Simulation summary

formula, space group, theory, bulk modulus [GPa]
TlNbO2F2, P31m, r2SCAN+rVV10, 42
MgGeSe3, Pm, r²SCAN, 26
ScTi2, P6/mmm, r²SCAN, 79
HfOs2, P63/mmc, r²SCAN, 290